We ran r²SCAN on a (110)-oriented surface of monoclinic ZrSi2O6 (space group C2/c, no. 15) and found that its energy of adsorption of H2O at a metal or metalloid ion site is -1.25 eV, its energy of adsorption of NH3 at a metal or metalloid ion site is -1.25 eV and its adsorption energy difference (H2O minus NH3) at a metal or metalloid cation site is 0.00 eV.
When a (110)-oriented surface of monoclinic nickel metasilicate (space group C2/c, no. 15) is calculated with r2SCAN+U (remark: with the H2O split), the energy of adsorption of H2O at a metal or metalloid ion site is -1.64 eV and the adsorption energy difference (CO minus H2O) at a metal or metalloid cation site is 1.01 eV.
When a (10-14)-oriented surface of rhombohedral lanthanum iron oxide (space group R-3c, no. 167) is calculated with r2SCAN+U (remark: with the H2O split), the energy of adsorption of H2O at a metal or metalloid ion site is -1.60 eV and the adsorption energy difference (CO minus H2O) at a metal or metalloid cation site is 1.29 eV.
When a (11-2)-oriented surface of monoclinic SrMn4O8 (space group C2/m, no. 12) is calculated with r²SCAN, the energy of adsorption of H2O at a metal or metalloid ion site is -1.11 eV and the energy of adsorption of NH3 at a metal or metalloid ion site is -0.92 eV.
When the (001) surface of Ruddlesden-Popper Sr3Cr2O7 (space group I4/mmm) is calculated with r2SCAN+U (remark: with the H2O split), the energy of adsorption of H2O at a metal or metalloid ion site is -1.14 eV and the adsorption energy difference (H2O minus NH3) at a metal or metalloid cation site is -0.59 eV.
We ran r2SCAN+U on a (001)-oriented surface of triclinic SrV4O10 (space group P-1, no. 2) and found that its energy of adsorption of H2O at a metal or metalloid ion site is -0.50 eV, its energy of adsorption of CO at a metal or metalloid ion site is -0.15 eV and its adsorption energy difference (CO minus H2O) at a metal or metalloid cation site is 0.34 eV.
We ran r²SCAN on a (10-1)-oriented surface of beta-distrontium silicate (space group P21/c, no. 14) (remark: with the H2O split) and found that its energy of adsorption of H2O at a metal or metalloid ion site is -1.84 eV and its adsorption energy difference (CO minus H2O) at a metal or metalloid cation site is 1.56 eV.
When a (100)-oriented surface of cubic MgNi3O4 (space group Pm-3m, no. 221) (on: cation) is calculated with r2SCAN+U, the energy of adsorption of H2O at a metal or metalloid ion site is -0.63 eV, the energy of adsorption of NH3 at a metal or metalloid ion site is -0.74 eV and the adsorption energy difference (H2O minus NH3) at a metal or metalloid cation site is 0.11 eV.
When a (023)-oriented surface of orthorhombic cobalt dititanate (space group Cmcm, no. 63) is calculated with r2SCAN+U, the energy of adsorption of H2O at a metal or metalloid ion site is -0.78 eV, the energy of adsorption of CO at a metal or metalloid ion site is -0.42 eV and the adsorption energy difference (CO minus H2O) at a metal or metalloid cation site is 0.36 eV.
We ran r²SCAN on a (0001)-oriented surface of rosiaite-type lead metaantimonate and found that its energy of adsorption of H2O at a metal or metalloid ion site is -0.67 eV, its energy of adsorption of NH3 at a metal or metalloid ion site is -0.60 eV and its adsorption energy difference (H2O minus NH3) at a metal or metalloid cation site is -0.07 eV.
When a (01-18)-oriented surface of rhombohedral Ba2MnTiO6 (space group R-3m, no. 166) is calculated with r2SCAN+U, the energy of adsorption of H2O at a metal or metalloid ion site is -0.78 eV, the energy of adsorption of NH3 at a metal or metalloid ion site is -0.66 eV and the adsorption energy difference (H2O minus NH3) at a metal or metalloid cation site is -0.12 eV.
We ran r²SCAN on a (10-1)-oriented surface of monoclinic gadolinium disilicate (space group P21/c, no. 14) and found that its energy of adsorption of H2O at a metal or metalloid ion site is -1.15 eV, its energy of adsorption of NH3 at a metal or metalloid ion site is -1.22 eV and its adsorption energy difference (H2O minus NH3) at a metal or metalloid cation site is 0.06 eV.
We ran r²SCAN on a (11-20)-oriented surface of rhombohedral InCrO3 (space group R-3, no. 148) (on: cation) (remark: with the H2O split) and found that its energy of adsorption of H2O at a metal or metalloid ion site is -1.98 eV and its adsorption energy difference (H2O minus NH3) at a metal or metalloid cation site is -0.23 eV.
When the (11-1) surface of Ba2LaTaO6 (space group C2/m) is calculated with r²SCAN (remark: with the H2O split), the energy of adsorption of H2O at a metal or metalloid ion site is -1.71 eV and the adsorption energy difference (CO minus H2O) at a metal or metalloid cation site is 1.31 eV.
We ran r2SCAN+U on a (110)-oriented surface of tetragonal Bi2NiO6 (space group P42/mnm, no. 136) (remark: with the H2O split) and found that its energy of adsorption of H2O at a metal or metalloid ion site is -1.81 eV.
We ran r2SCAN+U on a (110)-oriented surface of tetragonal NbMo2O6 (space group P42nm, no. 102) (remark: with the H2O split) and found that its energy of adsorption of H2O at a metal or metalloid ion site is -1.54 eV and its adsorption energy difference (H2O minus NH3) at a metal or metalloid cation site is 0.06 eV.
We ran r²SCAN on the (100) surface of ZnAl2O4 spinel (space group Fd-3m) and found that its energy of adsorption of H2O at a metal or metalloid ion site is -1.47 eV, its energy of adsorption of NH3 at a metal or metalloid ion site is -1.54 eV and its adsorption energy difference (H2O minus NH3) at a metal or metalloid cation site is 0.07 eV.
When a (010)-oriented surface of orthorhombic InWO4 (space group Cmmm, no. 65) is calculated with r2SCAN+U, the energy of adsorption of H2O at a metal or metalloid ion site is -1.12 eV, the energy of adsorption of CO at a metal or metalloid ion site is -0.41 eV and the adsorption energy difference (CO minus H2O) at a metal or metalloid cation site is 0.71 eV.
We ran r2SCAN+U on the (110) surface of inverse spinel NiFe2O4 (space group Imma) (remark: with the H2O split) and found that its energy of adsorption of H2O at a metal or metalloid ion site is -1.31 eV and its adsorption energy difference (CO minus H2O) at a metal or metalloid cation site is 0.73 eV.
We ran r²SCAN on a (010)-oriented surface of triclinic scandium digermanate (space group P-1, no. 2) (on: cation) and found that its energy of adsorption of H2O at a metal or metalloid ion site is -1.11 eV, its energy of adsorption of NH3 at a metal or metalloid ion site is -1.18 eV and its adsorption energy difference (H2O minus NH3) at a metal or metalloid cation site is 0.07 eV.
We ran r2SCAN+U on a (101)-oriented surface of monoclinic Li4Ni2Fe5O12 (space group P21, no. 4) (remark: with the H2O split) and found that its energy of adsorption of H2O at a metal or metalloid ion site is -0.90 eV and its adsorption energy difference (H2O minus NH3) at a metal or metalloid cation site is 0.06 eV.
We ran r2SCAN+U on the (10-1) surface of BaMn8O16 (space group P2/c) and found that its energy of adsorption of H2O at a metal or metalloid ion site is -1.17 eV, its energy of adsorption of NH3 at a metal or metalloid ion site is -1.08 eV and its adsorption energy difference (H2O minus NH3) at a metal or metalloid cation site is -0.09 eV.
When a (10-10)-oriented surface of hexagonal BaSn3O4 (space group P-62c, no. 190) is calculated with r²SCAN, the energy of adsorption of H2O at a metal or metalloid ion site is -0.78 eV, the energy of adsorption of NH3 at a metal or metalloid ion site is -0.68 eV and the adsorption energy difference (H2O minus NH3) at a metal or metalloid cation site is -0.09 eV.
We ran r²SCAN on the (101) surface of Pb3TiO5 (space group P21) and found that its energy of adsorption of H2O at a metal or metalloid ion site is -0.63 eV, its energy of adsorption of NH3 at a metal or metalloid ion site is -0.63 eV and its adsorption energy difference (H2O minus NH3) at a metal or metalloid cation site is 0.00 eV.
We ran r²SCAN on a (11-1)-oriented surface of monoclinic BaSrCaWO6 (space group Cm, no. 8) (remark: with the H2O split) and found that its energy of adsorption of H2O at a metal or metalloid ion site is -2.12 eV and its adsorption energy difference (CO minus H2O) at a metal or metalloid cation site is 1.77 eV.
We ran r2SCAN+U on a (010)-oriented surface of triclinic Fe8O9 (space group P-1, no. 2) and found that its energy of adsorption of H2O at a metal or metalloid ion site is -1.17 eV, its energy of adsorption of CO at a metal or metalloid ion site is -0.53 eV and its adsorption energy difference (CO minus H2O) at a metal or metalloid cation site is 0.64 eV.
When a (010)-oriented surface of monoclinic LuWO4 (space group P2/c, no. 13) is calculated with r2SCAN+U (remark: with the H2O split), the energy of adsorption of H2O at a metal or metalloid ion site is -1.23 eV and the adsorption energy difference (H2O minus NH3) at a metal or metalloid cation site is -0.11 eV.
When a (10-12)-oriented surface of trigonal cadmium metaarsenate (space group P-31m, no. 162) is calculated with r²SCAN, the energy of adsorption of H2O at a metal or metalloid ion site is -1.07 eV, the energy of adsorption of CO at a metal or metalloid ion site is -0.52 eV and the adsorption energy difference (CO minus H2O) at a metal or metalloid cation site is 0.55 eV.
When the (10-10) surface of 2H-BaNiO3 (space group P63/mmc) is calculated with r2SCAN+U, the energy of adsorption of H2O at a metal or metalloid ion site is -0.95 eV, the energy of adsorption of NH3 at a metal or metalloid ion site is -0.59 eV and the adsorption energy difference (H2O minus NH3) at a metal or metalloid cation site is -0.35 eV.
We ran r2SCAN+U on a (100)-oriented surface of mullite-type Bi2Fe4O9 (remark: with the H2O split) and found that its energy of adsorption of H2O at a metal or metalloid ion site is -1.17 eV and its adsorption energy difference (H2O minus NH3) at a metal or metalloid cation site is -0.42 eV.
When the (0001) surface of BaSb2O6 (space group P-31m) is calculated with r²SCAN, the energy of adsorption of H2O at a metal or metalloid ion site is -1.03 eV, the energy of adsorption of NH3 at a metal or metalloid ion site is -0.84 eV and the adsorption energy difference (H2O minus NH3) at a metal or metalloid cation site is -0.20 eV.
When a (10-1)-oriented surface of monoclinic Li2Ni3AlO6 (space group C2, no. 5) is calculated with r²SCAN, the energy of adsorption of H2O at a metal or metalloid ion site is -0.66 eV, the energy of adsorption of CO at a metal or metalloid ion site is -0.72 eV and the adsorption energy difference (CO minus H2O) at a metal or metalloid cation site is -0.06 eV.